compound & symmetry & system & method & remark & result \\
\hline
Y$_2$PdGa (110) & Fm$\bar{3}$m, No. 225 & 7.4 Å film & r2SCAN+D3(BJ)-ATM & - & density of states N(E) averaged over approximately E$_F$ ± 0.2 eV 0.706 states/eV per atom \\
Mg$_4$Ag$_2$InGaS$_8$ & Amm2, No. 38 & - & r2SCAN & - & V/N 22.8 Å^3/atom \\
ScNbP (010) & Pnma, No. 62 & 7.1 Å film & HSE06 & - & density of states N(E) averaged over approximately E$_F$ ± 0.2 eV 0.486 states/eV per atom \\
Sc2Au2Zn3 & C2/m & neutral Zn interstitial, 28-atom cell, from the pure elements & r2SCAN & - & E$_f$ 0.69 eV \\
W$_3$MoSe$_6$Te$_2$ & Pmm2, No. 25 & Sb substitutional on Te (SbTe), 1 in 4 & LDA & doubtful: it includes the strain energy of another functional's geometry & substitutional energy 1.27 eV \\
Sr2HfS4 & Pbam & (100) surface, 7.3 Å film & rev-vdW-DF2 & - & ionization potential (IP) 5.04 eV \\
CaMgY$_2$ (110) & P4/mmm, No. 123 & 7.9 Å film & WC & - & density of states N(E) averaged over approximately E$_F$ ± 0.2 eV 1.576 states/eV per atom \\
VMoMnFeAl & R3m, No. 160 & In substitutional on Al (In$_\text{Al}$), 1 in 7 & HISS & - & density of states N(E) averaged over approximately E$_F$ ± 0.4 eV 0.374 states/eV per atom \\
ZnPS$_3$ & P$\bar{1}$, No. 2 & 2D slab, 1 layer & rVV10 & - & cleaving energy 0.32 J m-2 \\
TaNbW6 & P4/mmm & - & OFR2 & - & density of states N(E) averaged over approximately E$_F$ ± 0.4 eV 0.411 states/eV per atom \\
RhPd$_2$Cu$_5$ & I4/mmm, No. 139 & neutral Pd vacancy defect (VPd), 32-atom cell, from the pure elements & r2SCAN+SOC & doubtful: it includes the strain energy of another functional's geometry & E$_f$ 1.38 eV \\
MgLaRhSi$_2$ & I$\bar{4}$m2, No. 119 & Sn substitutional on Si (SnSi), 1 in 10 & r2SCAN & - & density of states N(E) averaged over approximately E$_F$ ± 0.4 eV 0.466 states/eV per atom \\